crystal, symmetry, functional, resistivity ρ at 300 K [micro-ohm cm]
Ta4CN, "C2/m, monoclinic", DFT (r2SCAN), 17